Simulation summary

Within r²SCAN+rVV10, InSnSbSe in R3m is found to have a shear modulus μ of 14.5 GPa, a Young's modulus of 38.2 GPa, a ν of 0.31, a density ρ of 5.71 g/cm^3, an inverse volume compressibility of 30.9 GPa and an elastic anisotropy index Aᵁ of 5.2.
Ni2Pd3Pt in C2/m was studied in r2SCAN, where its maximum ρλ over the transport axes equals 13.1 ×10⁻¹⁶ Ω m² and its spin polarisation of the current equals 39 %.
Within r2SCAN, Ta5AlSi2 in I4/mcm is found to have a ħω_p (intraband, unscreened) of 2.70 eV, a smallest principal value of unscreened ħω_p of 2.50 eV, a position of the lowest plasmon resonance of 20.62 eV, a solar absorptivity of the opaque material of 44 %, a light transmittance τv of a 10 nm layer of 24 % and a width of the energy range where the principal components of Re ε differ in sign of 0.00 eV.
Hf3C2P in P63/mmc was studied in r2SCAN, where its mean Bader effective charge QB of Hf equals 1.96 e, its mean Bader effective charge QB of C equals -2.16 e and its mean Bader effective charge QB of P equals -1.57 e.
C26H24N2O10S2Zn in P-1 was studied in r²SCAN+rVV10 shifted to the HSE06 gap, where its zero-frequency electronic refractive index equals 1.82, its high-frequency dielectric constant ε∞ equals 3.31, its n at 589 nm equals 1.88, its birefringence in the long-wavelength limit equals 0.447, its refractive-index anisotropy at 589 nm equals 0.529 and its Abbe's number equals 17.
RbPbFeBr5 in C2/c was studied in r²SCAN+U+rVV10, where its maximum spin moment within an atomic sphere equals 3.56 μB.
Ta2RuPt in P4/mmm was studied in r2SCAN, where its maximum ρλ over the transport axes equals 6.87 ×10⁻¹⁶ Ω m².
Pt4GaBi5 in C2/m was studied in r2SCAN, where its principal component of the electric field gradient at the gallium site equals 11.0 ×10²¹ V/m², its asymmetry parameter of the electric field gradient at Ga equals 0.06, its magnitude of e²qQ/h at the Ga site equals 45.5 MHz and its highest-frequency Ga NQR line equals 22.8 MHz.
TiPdPt6 in P4/mmm was studied in r2SCAN, where its shortest Pt–Pt distance equals 2.73 Å, its shortest Ti–Pt distance equals 2.75 Å and its shortest Pd–Pt distance equals 2.78 Å.
TiRh4Ir in Cmmm was studied in r2SCAN, where its mean Bader effective charge QB of Ti equals 1.59 e, its mean Bader effective charge QB of Rh equals -0.24 e and its mean Bader effective charge QB of Ir equals -0.64 e.
ScAg3Zn2 in P6_3/mmc was studied in r2SCAN, where its ε2^inter(3 eV) equals 10 and its ε2^inter(5 eV) equals 5.5.
HfPd8Ga2 in C2/m was studied in r2SCAN, where its C_abs/V of a small sphere in water (400–700 nm) equals 15 μm²/μm³ and its C_abs/V of a small sphere in water (700–1350 nm) equals 5.3 μm²/μm³.
AuSn in Fm-3m was studied in r2SCAN, where its formation energy equals -0.09 eV/atom. In the lab, AuSn (nickel arsenide structure, P63/mmc) shows a formation enthalpy of -31 kJ/mol.
Within r²SCAN shifted to the HSE06 gap, Gd3ZnAlS7 in P63 is found to have an E_onset (direct absorption, α = 1/μm) of 3.46 eV, a theoretical absorption onset relative to the band gap of 0.23 eV, an E_onset (direct absorption, α = 10/μm) of 3.85 eV, a direct contribution to the absorption coefficient at 589 nm of 0.00 per μm and an ideal solar cell efficiency η (thickness L = 0.5 μm, direct absorption) of 1.4 %.
Within r²SCAN shifted to the HSE06 gap, Li2SmErSe4 in P2/m (remark: 4f levels left out) is found to have a theoretical absorption onset relative to the band gap of 1.06 eV, an E_onset (direct absorption, α = 10/μm) of 3.42 eV, a direct contribution to the absorption coefficient at 589 nm of 0.00 per μm and an ideal solar cell efficiency η (thickness L = 0.5 μm, direct absorption) of 3.1 %.
Within r²SCAN+rVV10, Cs2Li2NpSe4 in C2/m is found to have a 5p-projected electron count per Cs site in the occupied bands of 6.0, a barycentre of the filled part of the Cs 5p band referenced to the valence band edge Ev of -8.12 eV, a 6d-projected electron count per Np site in the occupied bands of 2.3, a 5f-projected electron count per Np site in the occupied bands of 3.9, a barycentre of the filled part of the Np 5f band referenced to the valence band edge Ev of -0.62 eV and a 4p-projected electron count per Se site in the occupied bands of 4.9.
Within r²SCAN+U+rVV10, NaFe2Br6 in C2 is found to have a shortest Fe–Br distance of 2.32 Å and a shortest Na–Br distance of 2.83 Å.
DyCr2Si2 in I4/mmm was studied in r2SCAN, where its CIE 1976 lightness equals 77, its CIELAB a* equals 3, its CIELAB b* equals 9 and its chroma C* equals 10.
Within r2SCAN, Y3As2S in Immm is found to have a formation energy of -2.01 eV/atom.
Within r2SCAN, NiGaS2 in P-4m2 is found to have a d ln M/d ln V of 0.32 and an inverse volume compressibility of 89.5 GPa.
Y4Ni3MnO12 in P-1 was studied in r²SCAN+U, where its shortest Ni–O distance equals 1.89 Å, its shortest Mn–O distance equals 1.90 Å and its shortest Y–O distance equals 2.24 Å.
Within HSE06, SrNiRuP2 in I-4m2 is found to have a maximum absolute site-projected moment within Ni spheres of 0.48 μB and a maximum absolute site-projected moment within Ru spheres of 0.21 μB.
VSb3(PO4)6 in R3 was studied in r²SCAN+U, where its electron effective mass m* equals 0.79 m_e.
Within r²SCAN shifted to the HSE06 gap, ThAg2P2 in P-3m1 is found to have a zero-frequency electronic refractive index of 3.75, a high-frequency dielectric constant ε∞ of 14.0, a n at 589 nm of 5.64, a birefringence in the long-wavelength limit of 0.156, a refractive-index anisotropy at 589 nm of 0.369 and an E_onset (direct absorption, α = 1/μm) of 1.80 eV.